Simulation summary

At the HSE06 level, Mg$_{2}$HgZnTe$_{4}$ [P$\bar{4}$m2] shows an electron band mass of 0.13 mₑ.

At the GLLB-SC level, Sr$_{2}$PCl [R$\bar{3}$m] (on the lattice of Ba2PCl) (remark: doubtful) shows an electron band mass of 0.62 mₑ.

According to LDA, Y2Na2S2TeSe [Amm2] has an electron band mass of 0.34 mₑ.

At the r2SCAN+rVV10 level, ordered CdI$_{0.5}$Cl$_{1.5}$ [Cm] shows an electron band mass of 0.35 mₑ.

At the HSE12s+SOC level, Al$_{5}$BiAs$_{2}$Se$_{3}$ [Pmm2] shows an electron band mass of 0.36 mₑ.

At the r2SCAN+SOC level, MgPb3Se3Te [R3m] shows an electron band mass of 0.78 mₑ.

According to WC, half-Heusler NbIrGe [F-43m] has an electron band mass of 0.23 mₑ.

According to TASK, KPN2 [Fd-3m] has an electron band mass of 0.44 mₑ.

At the vdW-DF3-opt1 level, RbNa2As [Fm-3m] shows an electron band mass of 0.06 mₑ.

At the rVV10 level, AlBiSe3 [C2/m] shows an electron band mass of 0.87 mₑ.

At the PBEsol level, KC$_{2}$S$_{2}$ [I4/mmm] shows an electron band mass of 1.54 mₑ.

According to PBEsol, ordered Mg$_{0.5}$Zn$_{0.5}$O [R3m] (+1% biaxial strain in the (0001) plane) has an electron band mass of 0.23 mₑ.

At the GLLB-SC level, MgSnSe$_{3}$ [R$\bar{3}$] shows an electron band mass of 0.10 mₑ.

At the r2SCAN+D3(BJ)-ATM level, KLaO$_{2}$ [P6$_{3}$/mmc] shows an electron band mass of 0.98 mₑ.

At the TM level, K$_{2}$CdO$_{2}$ [I4/mmm] shows an electron band mass of 0.68 mₑ.

According to r2SCAN, ordered Cs$_{0.4}$Li$_{0.6}$I [C2/m] has an electron band mass of 0.34 mₑ.

According to HLE17, Ca$_{2}$CdBr$_{6}$ [C2/m] has an electron band mass of 0.64 mₑ.

According to TASK, Zn$_{2}$ScGa$_{3}$O$_{8}$ [R$\bar{3}$m] has an electron band mass of 0.32 mₑ.

At the r2SCAN+rVV10 level, YAsO$_{2}$S [P3m1] shows an electron band mass of 0.58 mₑ.

At the WC level, CaSnTi2O6 [Amm2] (remark: doubtful) shows an electron band mass of 1.10 mₑ.

At the HISS+SOC level, Cd4PbS3Te2 [R3m] shows an electron band mass of 0.25 mₑ.

According to r2SCAN+rVV10, Sr$_{4}$S$_{3}$O [C2/m] has an electron band mass of 0.65 mₑ.

At the r2SCAN+rVV10+SOC level, LiTlBr$_{2}$ [Cmcm] shows an electron band mass of 0.61 mₑ.

At the WC level, CaSiN2 [I-42d] shows an electron band mass of 1.34 mₑ.

At the PBEsol level, PbH$_{4}$O$_{2}$BrCl [Cm] shows an electron band mass of 0.65 mₑ.

At the r2SCAN level, Li$_{2}$InGaTe$_{4}$ [I$\bar{4}$] shows an electron band mass of 0.27 mₑ.

According to PBEsol, MgHgSeTe [R3m] (remark: doubtful: the gap is so narrow that the bands may be inverted) has an electron band mass of 0.04 mₑ.

According to HSE06, Cs$_{3}$RbAg$_{2}$P$_{2}$ [Pm] has an electron band mass of 0.43 mₑ.

According to r2SCAN, RaInO6I [P312] has an electron band mass of 0.46 mₑ.

According to r2SCAN+rVV10, Ag$_{2}$HfBr$_{5}$Cl [Cm] (remark: doubtful) has an electron band mass of 0.94 mₑ.

According to HSE06+D3(BJ), AsBi$_{3}$P$_{2}$ [Cm] (remark: doubtful: the gap is so narrow that the bands may be inverted) has an electron band mass of 0.25 mₑ.

At the r2SCAN level, BaMgSF$_{2}$ [P4mm] shows an electron band mass of 0.51 mₑ.